First-principles data

SiOCH, modeled as methylated amorphous SiO2 with 2.8 Si-CH3 and 1.4 OH per nm², reaction O-H* + SiMe3(NHSiMe3) → O-SiMe3* + SiMe3(NH2) (SiMe3(NHSiMe3) = hexamethyldisilazane), 1.45 nm² surface unit cell, gas-phase pressure of 10 Pa by transition-state theory on optB88-vdW//r2SCAN+rVV10 (remark: r2SCAN+rVV10 missed its lab check on sticking probabilities; one patch of a glass that a learned potential made; the slab may have a lower form) -> Arrhenius activation energy of the reaction from the adsorbed state at 250 °C 0.78 eV, log k (base 10, k in s⁻¹) for the surface reaction from the adsorbed state at 250 °C 4.1, log10(k_rev/s⁻¹) at 250 °C 0.7, log10 of the reactive uptake coefficient at 250 °C -3.6
perovskite SrTiO3 with 4 Ba for Sr in 8 formula units, one quasi-random cell, (001) film clamped to the lattice of SrVO3, space group P42mc, pseudocubic axes a ≤ b by DFT-LDA (remark: the same calculation in r2SCAN+rVV10 missed its lab check; for one orientation of the dopants; the cell is polar, so this may be a frozen ferroelectric's response; r2SCAN+rVV10 missed a lab check of how strain shifts anatase's soft mode; omits the quantum motion that keeps real SrTiO3 non-polar) -> soft phonon frequency for polarization along a 182 1/cm, soft-mode wavenumber along b 182 1/cm, ω_soft (E ∥ c) 68 1/cm, fraction of the a-axis ionic permittivity due to the soft mode 0.14, ratio of the soft-mode dielectric strength to the ionic permittivity along b 0.14, soft-mode fraction of the ionic dielectric constant along c 0.13
CuAl2 (I4/mcm), vacancy-mediated migration of Mn, Al-site substitutional–vacancy pair, vacancy also on the Al site by PBEsol on r2SCAN geometries (remark: not checked against measurements; an upper bound; activation energies built on it missed their lab check) -> in-plane migration barrier, (110) plane 0.82 eV, upper bound on the 3D migration barrier 1.53 eV, maximum saddle-point energy of the dopant-moving jumps, with the lowest dopant–vacancy pair as zero 0.82 eV
a-In-Ga-O (cation ratio In:Ga = 1:1), O atom (bonded to 3 In and 1 Ga; 3.39 Å from the defect) at interstitial H (charge -1; as a hydroxyl; nearest metals Ga at 2.5 Å, In at 2.6 Å, Ga at 2.8 Å, In at 3.2 Å and In at 3.3 Å) by LAK on r2SCAN geometries (remark: such values missed their lab check; a learned potential made the glass; metals trap two of the electrons, and in HSE06 such forms are almost never as stable as charge +1) -> ¹⁷O quadrupolar coupling constant C_Q 2.02 MHz
InGaZnO4 with an amorphous structure, Zn atom (bonded to 4 O; 3.58 Å from the defect) at an O vacancy holding one H (charge -1; as H on metal; the missing O was bonded to 2 Ga and 1 Zn; nearest metals Ga at 1.6 Å, Zn at 1.6 Å, Ga at 1.9 Å, Zn at 3.6 Å and Ga at 3.8 Å) by r²SCAN (remark: not checked against measurements; a learned potential made the glass; metals trap two of the electrons, and in HSE06 such forms are almost never as stable as charge +1; includes a lasting rearrangement of the glass; without the cell's charged background, about 0.2 eV higher per unit of positive charge; with the core hole its sign may differ) -> Zn 1s binding energy shift without final-state effects, relative to the Zn average in the defect-free film 0.09 eV, initial-state Zn 1s core-level shift (CLS) from the same atom's binding energy in the pristine structure -0.07 eV
Ag (Fm-3m), Sn on Ag's site at the intrinsic stacking fault on (111) by r2SCAN (VASP) (remark: not checked against measurements) -> segregation energy at the site closest to the fault plane (negative = bound) -0.037 eV
4H-SiC, interstitial Fe (Fe_i), total spin moment of 2 μB in the +2 charge state and 3 μB in the +1 charge state, with a metastable structure in the +2 charge state by HSE (remark: a lower electronic state was found; such barriers missed their lab check, and real ones can be far lower) -> height of the crossing point above the initial-state minimum in the configuration coordinate diagram, hole capture at q = +1 0.01 eV, hole capture barrier from Marcus theory (initial charge state +1) 0.01 eV
the reaction SiI3N(CH3)2* → N(CH3)2* + SiI3* on Si-terminated C49-TiSi2(021) (axes a < c < b) by harmonic transition-state theory on r2SCAN+rVV10//rev-vdW-DF2 (remark: the same calculation in rev-vdW-DF2 missed its lab check on barriers; the surface itself rearranges; an adsorbate has partly split; only an estimate, as no saddle converged) -> 300 °C reverse rate constant per site at unit coverages, log10(k/s⁻¹) -9.1
otherwise H-covered Si(001)-2×1, band of the rock of BH2 bonded to Ge and Si (one mode per cell) at the reacting site after the step BH3(g) → BH2* + H* (at the two atoms of one dimer (bare Si and bare Ge)), 2.4 nm² cell by r2SCAN+rVV10 (remark: the product may have lower forms) -> ν̃_harm 567 1/cm, ν̃_harm with H replaced by ²H 425 1/cm
gaseous SiHCl2⁺, singlet, cation of: dichlorosilyl radical by ωB97X-D3(BJ) -> distance between the silicon and hydrogen atoms 1.462 Å, center-to-ligand Si-Cl separation 1.942 Å, Cl–Si–Cl angle 121 deg, Cl–Si–H valence angle 120 deg
Ti2SnC MAX phase (P63/mmc) by PBEsol + Boltzmann transport (remark: the same calculation in r2SCAN missed its lab check) -> electron-phonon resistivity at 673 K along [100] 27.9 μΩ cm, ρ_c(673 K), phonon-limited 64.1 μΩ cm, ρ_ph,avg at 673 K (average over directions) 34.4 μΩ cm
the gas-phase dissociation HfCpH → HfH + Cp by CCSD(T)//ωB97X-D3(BJ) (remark: not checked against measurements; a ground state's spin is unsure; a structure keeps a stray imaginary mode) -> BDE at 0 K 4.50 eV
gaseous B(OEt), name: ethoxoboron by ωB97M-V without VV10//ωB97X-D3(BJ) (remark: not checked against measurements) -> average static electronic dipole polarizability 7.39 Å³
SiGe (F-43m) at 6.25% Sb occupancy of the Si site (1.5×10²¹ Sb atoms per cm³), ordered alloy supercell, periodic charge-neutral doping, pristine r2SCAN lattice constants by r²SCAN (remark: not checked against measurements; rough, as the carriers share unlike valleys) -> mean normal strain (ε_xx + ε_yy + ε_zz)/3 on freeing the cell 0.545 %, fractional lattice constant change divided by dopant number density 3.72 Å³, theoretical strain-induced band-gap shift (dopant lattice strain only) 0.025 eV
Mn segregated at the Σ9 (114)[1-10] symmetric tilt grain boundary in bcc Mo, one impurity atom per 0.84 nm² by r²SCAN (remark: only its sign was checked against measurements) -> Rice-Wang strengthening energy per solute atom (positive = strengthening, negative = embrittling), solute left at its as-cleaved site -0.48 eV, change in ideal work of separation per area, solute remaining where cleavage leaves it -0.09 J/m^2
clean (11-20)-oriented GaN surface, neutral Al atom on Ga's site, 1.14 nm² surface cell by r2SCAN+rVV10 (remark: this method missed its lab check) -> segregation energy from the fifth atomic layer to the top atomic layer (negative if favourable) 0.29 eV, segregation energy from the fifth atomic layer to the second atomic layer (negative if favourable) -0.04 eV, segregation energy E_seg in the third atomic layer relative to the fifth (negative if favourable) 0.03 eV, segregation energy from the fifth atomic layer to the fourth atomic layer (negative if favourable) -0.01 eV